First-principles data

Within HSE06, GaMg2N4Sb in Pmn21 is found to have a BTE-calculated κ_latt in the direction of easiest heat flow at 300 K (DFT-HSE06) of 76.86 W m-1 K-1.